Calculated properties

HfPd9Sn2 in P4/mmm, Bi substituting for Sn, 1 in 4 by HSE12 => density of states within about 0.4 eV of the Fermi energy 0.185 states/eV per atom
YPdGe2 in C2/m, Au substituting for Pd, 1 in 8 by vdW-DF3-opt1 (remark: doubtful: the cells may differ in a second way, such as a distortion that only some of them made, so their differences needn't come from the stated change) => density of states within about 0.4 eV of the Fermi energy 0.345 states/eV per atom
MoLaO₄ in No. 15, S dopant on an O site (SO) (4-fold site), 1 in 16 by r2SCAN => density of states within about 0.4 eV of the Fermi energy 0.153 states/eV per atom, spin polarisation in the vicinity of the Fermi level 91.92 %, net spin magnetic moment per cell 4 Bohr magnetons, maximum atom-resolved spin moment 0.538 Bohr magnetons
CoRh₂Ru₂ in No. 71 by PBEsol => density of states within about 0.4 eV of the Fermi energy 1.167 states/eV per atom, spin polarisation in the vicinity of the Fermi level -2.02 %, maximum atom-resolved spin moment 0.931 Bohr magnetons
W₅Ti₂C₃N₄ in No. 156, O dopant on a N site (ON) (site 3 of 4), 25% O by v2-sregTM => density of states within about 0.4 eV of the Fermi energy 0.373 states/eV per atom
Zn₃Au₄Ti in No. 123 by HSE06 => density of states within about 0.4 eV of the Fermi energy 0.391 states/eV per atom
Ni₂Co in No. 71 by PBEsol => density of states within about 0.4 eV of the Fermi energy 1.144 states/eV per atom, spin polarisation in the vicinity of the Fermi level -63.45 %, maximum atom-resolved spin moment 1.728 Bohr magnetons
BiLa₄As₂Te in No. 10, neutral Bi antisite on the Te site (BiTe), 32-atom cell by HSE06 => density of states within about 0.4 eV of the Fermi energy 0.245 states/eV per atom
Al₃MoSc₂ in No. 166, Nb dopant on a Sc site (NbSc), 1 in 16 by HSEsol => density of states within about 0.4 eV of the Fermi energy 0.513 states/eV per atom
NbLaSi₃ in No. 194 by HISS+SOC => density of states within about 0.4 eV of the Fermi energy 0.326 states/eV per atom
1T-NbSe2 in P-3m1 by MS2 => density of states within about 0.4 eV of the Fermi energy 0.529 states/eV per atom
Ba2SrGe6 in Immm by WC => density of states within about 0.4 eV of the Fermi energy 0.319 states/eV per atom
Nb2WSe2Te4 in P3m1, neutral W-on-Te antisite (site 3 of 4), 36-atom cell by HSE06 => density of states within about 0.4 eV of the Fermi energy 0.350 states/eV per atom
CuPt₇ in No. 225, Au dopant on a Pt site (AuPt) (next to 12 Pt), 1 in 28 by r2SCAN => density of states within about 0.4 eV of the Fermi energy 1.096 states/eV per atom
VTa₃B₄ in No. 8 by TASK => density of states within about 0.4 eV of the Fermi energy 0.234 states/eV per atom
Nb₆TaTi in No. 38, neutral missing Ta atom (VTa), 32-atom cell by r²SCAN+SOC => density of states within about 0.4 eV of the Fermi energy 1.268 states/eV per atom
SnZnNb₁₄ in No. 123, neutral missing Nb atom (VNb) (site 3 of 5), 32-atom cell by HSE12s => density of states within about 0.4 eV of the Fermi energy 0.743 states/eV per atom
In3GaP2Sb2 in Pm by r²SCAN+rVV10+SOC => density of states within about 0.4 eV of the Fermi energy 0.078 states/eV per atom
Ti₂LaBaO₅ in No. 123, Ca dopant on a Ba site (CaBa), 1 in 4 by r²SCAN+D3(BJ)+SOC => density of states within about 0.4 eV of the Fermi energy 0.343 states/eV per atom
Ni₂CoFe₄Mn in No. 10, neutral Co antisite on the Fe site (CoFe) (next to 4 Fe, 4 Mn and 4 Ni), 32-atom cell by r2SCAN => density of states within about 0.4 eV of the Fermi energy 0.843 states/eV per atom, spin polarisation in the vicinity of the Fermi level -53.48 %, net spin magnetic moment per cell 66.46 Bohr magnetons, maximum atom-resolved spin moment 3.032 Bohr magnetons
Cu₂Ni₅ in No. 12 by r2SCAN => density of states within about 0.4 eV of the Fermi energy 1.018 states/eV per atom, spin polarisation in the vicinity of the Fermi level -68.60 %, maximum atom-resolved spin moment 0.735 Bohr magnetons
SnPdLa in No. 62, Ba dopant on a La site (BaLa), 1 in 8 by r²SCAN+SOC => density of states within about 0.4 eV of the Fermi energy 0.657 states/eV per atom
MoRh₂O₆ in No. 136, neutral native O interstitial (Oᵢ), 36-atom cell by SG4 => density of states within about 0.4 eV of the Fermi energy 0.365 states/eV per atom
CuFr₂F₅ in No. 123 by PBEsol => density of states within about 0.4 eV of the Fermi energy 0.288 states/eV per atom, spin polarisation in the vicinity of the Fermi level 65.16 %, maximum atom-resolved spin moment 0.648 Bohr magnetons